Calculated properties

* Co5 Se8 (I-4m2, no. 119): r²SCAN-L near-Fermi-level density of states (DOS, window half-width ≈ 0.4 eV) 0.641 states/eV per atom
* Fe12 Pd3 Pt1 (Im-3m, no. 229): MS-B86bl near-Fermi-level density of states (DOS, window half-width ≈ 0.4 eV) 0.925 states/eV per atom, electron spin polarization in an energy window around E_F -67.19 %, largest local magnetic moment (spin contribution) 2.819 Bohr magnetons
* Mg5 P1 Rh6 (C2/m, no. 12), rhodium-site nickel (Ni_{Rh}) (13-fold site), sublattice concentration 1/12: v2-sregTM near-Fermi-level density of states (DOS, window half-width ≈ 0.4 eV) 0.333 states/eV per atom
* Mg6MnFeO8 (P4/mmm): r²SCAN+rVV10 (remark: doubtful: the run may have ended in a false, metastable or unconverged electronic or spin state) near-Fermi-level density of states (DOS, window half-width ≈ 0.4 eV) 0.164 states/eV per atom
* indium monobismuthide (InBi) (P4/nmm, no. 129), indium-site scandium (Sc_{In}), sublattice concentration 1/16: PBEsol near-Fermi-level density of states (DOS, window half-width ≈ 0.4 eV) 0.422 states/eV per atom
* Mg6 Sn3 Sr2 (P-62m, no. 189): r²SCAN+rVV10 near-Fermi-level density of states (DOS, window half-width ≈ 0.4 eV) 0.295 states/eV per atom
* C1 Ga1 Zr2 (R3m, no. 160): AM05 near-Fermi-level density of states (DOS, window half-width ≈ 0.4 eV) 0.455 states/eV per atom
* As1 C1 Sc3 (Cmcm, no. 63): rMS-RPBEl near-Fermi-level density of states (DOS, window half-width ≈ 0.4 eV) 0.682 states/eV per atom
* Cu3 Mg1 Zn9 (P-1, no. 2), neutral magnesium-on-copper antisite defect (Mg_{Cu}) (next to 2 Cu and 8 Zn), 26-atom supercell: PBEsol near-Fermi-level density of states (DOS, window half-width ≈ 0.4 eV) 0.304 states/eV per atom
* La2TiIr4P3 (P-4m2), neutral Ti-on-Ir antisite (site 3 of 3), 30-atom cell: SG4 near-Fermi-level density of states (DOS, window half-width ≈ 0.4 eV) 0.662 states/eV per atom
* Ba1 Fe1 Ni1 P2 (C2, no. 5), neutral barium-site vacancy (V_{Ba}), 30-atom supercell: HSE06 near-Fermi-level density of states (DOS, window half-width ≈ 0.4 eV) 0.301 states/eV per atom, total spin magnetic moment of the cell 0.000 Bohr magnetons, largest local magnetic moment (spin contribution) 3.002 Bohr magnetons
* Al2 La1 Sc1 (Fm-3m, no. 225): r²SCAN near-Fermi-level density of states (DOS, window half-width ≈ 0.4 eV) 0.451 states/eV per atom
* Al4 Au1 La2 Pt3 (P-4m2, no. 115): LDA near-Fermi-level density of states (DOS, window half-width ≈ 0.4 eV) 0.696 states/eV per atom
* Al5 Ba5 In1 (P-6m2, no. 187), aluminum-site cadmium (Cd_{Al}) (4-fold site), sublattice concentration 1/15: rev-vdW-DF2 (remark: doubtful: the cells may differ in a second way, such as a distortion that only some of them made, so their differences needn't come from the stated change) near-Fermi-level density of states (DOS, window half-width ≈ 0.4 eV) 0.643 states/eV per atom
* Au1 Sb1 Te2 (Cmmm, no. 65), neutral native gold interstitial (Au_{i}), 32-atom supercell: r²SCAN+SOC near-Fermi-level density of states (DOS, window half-width ≈ 0.4 eV) 0.440 states/eV per atom
* Co6 Fe5 Mn1 (Immm, no. 71), neutral boron interstitial (B_{i}), 24-atom supercell: r²SCAN near-Fermi-level density of states (DOS, window half-width ≈ 0.4 eV) 0.370 states/eV per atom, electron spin polarization in an energy window around E_F -21.60 %, total spin magnetic moment of the cell 56.12 Bohr magnetons, largest local magnetic moment (spin contribution) 3.144 Bohr magnetons
* N2 P1 Sn1 Ti4 (P-6m2, no. 187), titanium-site zirconium (Zr_{Ti}) (site 2 of 2), sublattice concentration 1/16: r²SCAN near-Fermi-level density of states (DOS, window half-width ≈ 0.4 eV) 0.508 states/eV per atom
* Hf3TaSe8 (P2/m): rev-vdW-DF2 near-Fermi-level density of states (DOS, window half-width ≈ 0.4 eV) 0.281 states/eV per atom
* Ir3 Ni3 Zr2 (Pmmm, no. 47), nickel-site copper (Cu_{Ni}) (next to 6 Ir, 2 Ni and 4 Zr), sublattice concentration 1/12: HISS near-Fermi-level density of states (DOS, window half-width ≈ 0.4 eV) 0.468 states/eV per atom
* Au1 Cu5 Sn6 (P-3m1, no. 164): SCAN near-Fermi-level density of states (DOS, window half-width ≈ 0.4 eV) 0.302 states/eV per atom
* Hf2ScPdCu2Zn3 (Amm2): MS-PBEl near-Fermi-level density of states (DOS, window half-width ≈ 0.4 eV) 0.698 states/eV per atom
* Cu2 Mn1 O5 (C2/m, no. 12), neutral oxygen-site vacancy (V_{O}) (2-fold site), 32-atom supercell: PBEsol near-Fermi-level density of states (DOS, window half-width ≈ 0.4 eV) 0.549 states/eV per atom, electron spin polarization in an energy window around E_F 5.67 %, total spin magnetic moment of the cell 1.752 Bohr magnetons
* Rh4CuAl3 (Pmmm), neutral Cu-on-Al antisite (14-fold site), 32-atom cell: PBEsol near-Fermi-level density of states (DOS, window half-width ≈ 0.4 eV) 0.483 states/eV per atom
* Cu1 Ga1 O8 Sn3 (Cm, no. 8), neutral tin-site vacancy (V_{Sn}) (site 2 of 2), 26-atom supercell: HSE06 near-Fermi-level density of states (DOS, window half-width ≈ 0.4 eV) 0.013 states/eV per atom